Computed values

With r2SCAN meta-GGA, we obtain for interstitial H in amorphous InGaZnO4 (charge -1, with H bonded to Zn at 1.72 Å, Zn at 1.82 Å, and 2.49 Å from the nearest O) (remark: a learned potential made the glass; this method's wavenumbers just missed their lab check) a highest H vibrational frequency in the harmonic approximation of 1237 cm-1 and a Bader charge of H of -0.45 e.